Q: What does r2SCAN meta-GGA give for tetragonal SrCu₄Sn₂ [I4/mcm] ((001) in-plane biaxial strain of +2.4%)?
A: The volume is 19.2 Å³/atom.

Task: estimate the r2SCAN meta-GGA result for rhombohedral ScOF [R3̄m].
Answer: theoretical band gap 4.88 eV

Task: estimate the PBE+U result for monoclinic Nd₂MnGaO₆ [P2₁/c] (remark: 4f levels left out).
Answer: theoretical gap between filled and empty bands at the mesh's k-points, which can be wider than the band gap (0 if under 0.1 eV) 1.28 eV

Task: estimate the BEEF-vdW result for trigonal HfSnTe₄ [P3̄m1].
Answer: volume 34.0 Å³/atom

Task: estimate the MS1 result for monoclinic ThSnS₃ [P2₁/m].
Answer: electron effective mass 0.97 m_e

Q: What does r2SCAN meta-GGA give for rhombohedral CoPt₂Pd₃ [R32]?
A: The density of states within about 0.2 eV of the Fermi level is 1.026 states/eV per atom, the spin polarisation near the Fermi level is -65.14 % and the largest spin moment on one atom is 2.297 μB.

Q: What does r2SCAN meta-GGA give for V3InN [Cmcm]?
A: The density is 6.938 g/cm³, the mean distance to the nearest neighbour is 2.140 Å, the lattice constant a is 3.054 Å, the lattice constant b is 11.22 Å, the lattice constant c is 7.870 Å and the mean distance from the In site to its 8 nearest neighbours is 2.813 Å.

Task: estimate the r2SCAN meta-GGA result for tetragonal Hf₂Cu₂PbSiAs₂ [P4̄m2] (at the lattice parameters of Hf₂Cu₂GeSiAs₂).
Answer: density of states within about 0.2 eV of the Fermi level 0.135 states/eV per atom, shear modulus (Hill average) 84.86 GPa, Young's modulus (Hill average) 217.8 GPa, elastic constant C11 300.4 GPa, elastic constant C12 138.8 GPa and elastic constant C13 109.9 GPa

Q: What does HSE06 hybrid DFT give for Ti4MgSiC2 [P-6m2]?
A: The formation energy is -0.75 eV/atom.

Task: estimate the OFR2 result for cubic CdScPdNi [F4̄3m].
Answer: density of states within about 0.4 eV of the Fermi level 0.614 states/eV per atom

Q: What does HSE06 hybrid DFT give for thortveitite-type Mg₂As₂O₇ (+2% uniaxial deformation along [010])?
A: The onset of strong absorption (10 per μm) is 6.534 eV, the reflectance at 589 nm is 6.713 %, the refractive index at 589 nm is 1.699, the extinction coefficient at 589 nm is 0.000, the refractive index at 193 nm is 2.026 and the extinction coefficient at 193 nm is 0.131.

Q: What does DFT (PBEsol) give for Mo2IrCo2Pt3 [Pmm2]?
A: The formation energy is -0.16 eV/atom.

Q: What does DFT (PBEsol) give for tetragonal MnCoSn [I4mm] (remark: without LO-TO splitting)?
A: The highest zone-center phonon is 249 cm-1.

Q: What does DFT (PBEsol) give for orthorhombic Mn₄Pt₂ZnCu [C222]?
A: The density of states within about 0.2 eV of the Fermi level is 0.580 states/eV per atom, the spin polarisation near the Fermi level is -36.07 % and the largest spin moment on one atom is 3.258 μB.

Task: estimate the DFT (PBEsol) result for monoclinic Ta₂InSe₂S₂ [Cc] (Cc ordering, 71% unlike pairs).
Answer: volume 22.8 Å³/atom

Task: estimate the r2SCAN meta-GGA result for CsFeI2Br [C2/m] (spins 120° spiral).
Answer: largest spin moment on one atom 3.407 μB and energy relative to the parallel start -0.955 meV per Fe atom

Q: What does r2SCAN meta-GGA give for monoclinic Ge₅Si₇C₄ [Pm] (P = 10 GPa)?
A: The lattice constant a is 6.952 Å, the lattice constant b is 3.406 Å, the lattice constant c is 10.36 Å, the density is 4.363 g/cm³, the mean distance to the nearest neighbour is 2.032 Å and the shortest distance from Si to its first shell of neighbours is 1.865 Å.

Task: estimate the vdW-DF3-opt2 result for hexagonal Zr₄GeC₂Se [P6̄m2].
Answer: formation energy -1.11 eV/atom

Task: estimate the SevenNet-l3i5 (machine-learned potential) result for monoclinic Ca₂Sn₄BiSb₃ [Pm] (P = 2 GPa).
Answer: volume 27.7 Å³/atom

Q: What does r2SCAN meta-GGA give for Y4Hf2As5P [Cm] (+2.4% uniaxial strain along [010], other dimensions held)?
A: The theoretical band gap is 0.00 eV.

Task: estimate the HSE06+D3 result for monoclinic C₄H₈N₂S₂ [C2/c] (P = 4 GPa).
Answer: theoretical band gap 4.68 eV

Q: What does rev-vdW-DF2 give for orthorhombic SeO₂ [Pmc2₁] (+1.5% equibiaxial strain in (100), other strain components zero) (remark: doubtful: it relaxed to a cell whose proportions differ from the given one's by over 8%)?
A: The median energy of the optical transitions is 6.243 eV, the energy relative to the unstrained cell is 0.466 meV/atom and the mean in-plane stress, positive in tension is 0.728 GPa.

Task: estimate the HSE06 hybrid DFT result for rhombohedral Mg₃HgS₂Se₂ [R3m] (at the lattice parameters of Cd₃HgS₂Se₂).
Answer: theoretical smallest direct gap 1.921 eV

Q: What does GW (G0W0 from HSE06) give for trigonal MgPbSnSe₃ [P3m1]?
A: The theoretical band gap is 0.62 eV.

Task: estimate the DFT (PBEsol) result for tetragonal SrLiSeF [P4/nmm].
Answer: lattice constant a 4.071 Å, lattice constant c 8.981 Å, density 4.295 g/cm³ and mean distance to the nearest neighbour 2.507 Å

Q: What does SCAN give for Zr2Ag [I4/mmm]?
A: The density of states within about 0.2 eV of the Fermi level is 0.529 states/eV per atom and the mean Fermi velocity is 4.330 10⁵ m/s.

Task: estimate the PET-MAD-S 1.6 (machine-learned potential) result for Mg5Ag3 [Cmmm].
Answer: shear modulus (Hill average) 25.80 GPa, Young's modulus (Hill average) 67.23 GPa, Poisson's ratio (Hill average) 0.303, longitudinal speed of sound in a polycrystal 4.316 km/s, transverse speed of sound in a polycrystal 2.294 km/s and elastic Debye temperature 286.8 K

Q: What does r2SCAN meta-GGA give for trigonal InBP₂ [P3m1]?
A: The lattice constant a is 3.646 Å, the lattice constant c is 12.61 Å, the density is 4.290 g/cm³ and the mean distance to the nearest neighbour is 2.171 Å.

Task: estimate the r²SCAN+SOC result for monoclinic TiNbPd₄ [C2/m].
Answer: density of states within about 0.2 eV of the Fermi level 0.706 states/eV per atom

Q: What does r2SCAN meta-GGA give for cubic Mn₆FeInO₂ [Fm3̄m]?
A: The density of states within about 0.2 eV of the Fermi level is 0.512 states/eV per atom, the spin polarisation near the Fermi level is -41.36 % and the largest spin moment on one atom is 3.731 μB.

Q: What does HSE12s give for Ag2TeCl6 [R3] (R3 order with 33% unlike pairs) (remark: doubtful: a label or description may not fit the structure that was computed)?
A: The theoretical band gap is 2.10 eV.

Q: What does r²SCAN+D3(BJ) give for orthorhombic Hf₄Au₄BiSb₃ [Fmm2]?
A: The formation energy is -0.35 eV/atom.